Calculated properties

According to hybrid DFT (HSE06), a (001)-oriented surface of Ba2Mg2ScBi4 intermetallic [C2/m] (7.2 Å film) (remark: doubtful) has a mean density of states in a window of roughly ±0.2 eV centred on EF of 0.425 states/eV per atom.
At the DFT (PBEsol) level, La2Pt3NiIn2 [P3m1] shows a mean density of states in a window of roughly ±0.2 eV centred on EF of 0.503 states/eV per atom, an arithmetic mean of the Voigt and Reuss shear moduli of 35.92 GPa, a Young's modulus (Voigt–Reuss–Hill average) of 96.18 GPa, a C11 of 166.8 GPa, a C12 of 102.4 GPa and a C13 of 67.07 GPa.
At the DFT (r2SCAN) level, a (001)-oriented surface of lanthanum palladium arsenide (La2PdAs) [Cmcm] (4.4 Å film) shows a mean density of states in a window of roughly ±0.2 eV centred on EF of 0.993 states/eV per atom.
According to hybrid DFT (HSE06), the (101) surface of Au5Ag4Ge [P4/mmm] (11.4 Å film) has a mean density of states in a window of roughly ±0.2 eV centred on EF of 0.251 states/eV per atom.
According to r²SCAN+D3(BJ)-ATM+SOC, tantalum ruthenium silicide (TaRu5Si4) [P4/mmm] (remark: doubtful) has a mean density of states in a window of roughly ±0.2 eV centred on EF of 0.306 states/eV per atom.
According to DFT (r2SCAN), TiIr8 intermetallic [I4/mmm] has a mean density of states in a window of roughly ±0.2 eV centred on EF of 1.007 states/eV per atom.
According to DFT (r2SCAN), the (100) surface of CaPtCuGa2 [P4/nmm] (8.5 Å film) (remark: doubtful: the cells may differ in a second way, such as a distortion that only some of them made, so their differences needn't come from the stated change) has a mean density of states in a window of roughly ±0.2 eV centred on EF of 0.461 states/eV per atom.
According to DFT (r2SCAN), a (100)-oriented surface of barium lanthanum silicide (BaLaSi2) [Cmcm] (6.8 Å film) has a mean density of states in a window of roughly ±0.2 eV centred on EF of 0.816 states/eV per atom.
At the r²SCAN+rVV10 level, Ir2Pt intermetallic [Cmcm] shows a mean density of states in a window of roughly ±0.2 eV centred on EF of 1.106 states/eV per atom.
According to DFT (r2SCAN), a (010)-oriented surface of Hf2ZrRhAu2Al3 [Amm2] (11.6 Å film) has a mean density of states in a window of roughly ±0.2 eV centred on EF of 0.483 states/eV per atom.
At the DFT (PBEsol) level, a (100)-oriented surface of Rh2In2Sn intermetallic [P4/mbm] (3.5 Å film) shows a mean density of states in a window of roughly ±0.2 eV centred on EF of 0.814 states/eV per atom.
At the DFT (LDA) level, FeCo3Pd2 intermetallic [P3m1] shows a mean density of states in a window of roughly ±0.2 eV centred on EF of 1.002 states/eV per atom, a spin polarization near the Fermi level of -64.23 % and a maximum local spin moment of 2.608 Bohr magnetons.
At the MS1 level, a (100)-oriented surface of zirconium nickel silicide (ZrNiSi) [Imm2] (3.9 Å film) shows a mean density of states in a window of roughly ±0.2 eV centred on EF of 1.022 states/eV per atom.
At the hybrid DFT (HSE06) level, a (110)-oriented surface of Sc2FeAg intermetallic [P4/mmm] (8.8 Å film) (remark: doubtful) shows a mean density of states in a window of roughly ±0.2 eV centred on EF of 0.568 states/eV per atom.
At the BLYP level, a (100)-oriented surface of cobalt silicide (Co3Si) [I4/mmm] (3.5 Å film) shows a mean density of states in a window of roughly ±0.2 eV centred on EF of 1.647 states/eV per atom, a spin polarization near the Fermi level of -60.21 % and a maximum local spin moment of 1.689 Bohr magnetons.
According to TASK, SrLaTeSe [R3m] has a mean density of states in a window of roughly ±0.2 eV centred on EF of 0.456 states/eV per atom and a mean Fermi velocity ⟨vF⟩ of 5.043 10⁵ m/s.
At the r²SCAN+D3(BJ)-ATM level, a (110)-oriented surface of Sr2MgZn intermetallic [Fm-3m] (8.4 Å film) (remark: doubtful) shows a mean density of states in a window of roughly ±0.2 eV centred on EF of 1.038 states/eV per atom.
According to r²SCAN+D3(BJ)-ATM, a (100)-oriented surface of Ag9Cu intermetallic [C2/m] (9.9 Å film) has a mean density of states in a window of roughly ±0.2 eV centred on EF of 0.242 states/eV per atom.
According to r²SCAN+SOC, hafnium titanium nitride (Hf2TiN2) [C2/m] has a mean density of states in a window of roughly ±0.2 eV centred on EF of 0.390 states/eV per atom.
According to DFT (LDA), the (11-20) surface of HfIrGe [P63mc] (10.6 Å film) (remark: doubtful: the cells may differ in a second way, such as a distortion that only some of them made, so their differences needn't come from the stated change) has a mean density of states in a window of roughly ±0.2 eV centred on EF of 0.330 states/eV per atom.
At the DFT (LDA) level, a (001)-oriented surface of barium indium arsenide (BaInAs) [Pnma] (9.5 Å film) shows a mean density of states in a window of roughly ±0.2 eV centred on EF of 0.227 states/eV per atom.
At the r²SCAN+rVV10 level, a (101)-oriented surface of Ta4Nb5Rh intermetallic [P4/mmm] (9.6 Å film) shows a mean density of states in a window of roughly ±0.2 eV centred on EF of 0.917 states/eV per atom.
At the DFT (LDA) level, lanthanum rhodium nickel silicide (LaRhNiSi2) [I-4m2] shows a mean density of states in a window of roughly ±0.2 eV centred on EF of 0.925 states/eV per atom.
According to hybrid DFT (HSE06), a (100)-oriented surface of iridium germanide (IrGe) [Pnma] (13.9 Å film) has a mean density of states in a window of roughly ±0.2 eV centred on EF of 0.404 states/eV per atom.
At the hybrid DFT (HSE06) level, a (0001) film of Sc3Zr (about 8 Å thick, with Lu for the outermost Sc) shows a mean density of states in a window of roughly ±0.2 eV centred on EF of 1.014 states/eV per atom.
According to DFT (r2SCAN), a (100)-oriented surface of Pt4Cu5 intermetallic [I4/mmm] (3.9 Å film) (remark: doubtful) has a mean density of states in a window of roughly ±0.2 eV centred on EF of 0.910 states/eV per atom.
According to hybrid DFT (HSE06), a (110)-oriented surface of RhPdZnGa intermetallic [P4mm] (12.9 Å film) has a mean density of states in a window of roughly ±0.2 eV centred on EF of 0.232 states/eV per atom.
At the r²SCAN+rVV10+SOC level, MoIr2 intermetallic [Cmcm] shows a mean density of states in a window of roughly ±0.2 eV centred on EF of 0.635 states/eV per atom.
At the DFT (r2SCAN) level, a (11-20)-oriented surface of manganese palladium sulfide (MnPdS2) [R-3m] (6.2 Å film) shows a mean density of states in a window of roughly ±0.2 eV centred on EF of 0.419 states/eV per atom, a spin polarization near the Fermi level of 30.27 % and a maximum local spin moment of 3.831 Bohr magnetons.
According to MS0, a (100) surface slab of cerium copper silicide (CeCu2Si2) (about 8 Å thick, with La for the outermost Ce) has a mean density of states in a window of roughly ±0.2 eV centred on EF of 0.663 states/eV per atom.
At the EV93 level, the (11-20) surface of Ag2Cu5 [R-3m] (6.7 Å film) (remark: doubtful) shows a mean density of states in a window of roughly ±0.2 eV centred on EF of 0.331 states/eV per atom.
According to DFT (r2SCAN), a (101) surface slab of platinum silicide (about 8 Å thick, with Pd for the outermost Pt) has a mean density of states in a window of roughly ±0.2 eV centred on EF of 0.428 states/eV per atom.